First-principles data

| Compound | System | Method | Remark | Log10 of the net rate per site in s⁻¹, ignoring competing reactions (150 °C) | Log10 of the net rate per site in s⁻¹, ignoring competing reactions (250 °C) | Log10 of the net rate per site in s⁻¹, ignoring competing reactions (350 °C) | Log10 of the net rate per site in s⁻¹, ignoring competing reactions (450 °C) |
|---|---|---|---|---|---|---|---|
| amorphous SiO2 with 4.1 OH per nm² | reaction AcOH → OAc* + H* (by O-H scission, opening one of the surface's Si-O bonds; AcOH = acetic acid), 1.45 nm² cell, gas at 10 Pa | transition-state theory on ωB97M-V//r2SCAN+rVV10 | r2SCAN+rVV10 missed its lab check on sticking probabilities; a lower path may exist; one patch of a glass that a learned potential made; the product can fall back, so it assumes a further step that takes 1 s; the slab has a lower form; with estimated vibrations | -7.5 | -6.4 | -7.0 | -8.0 |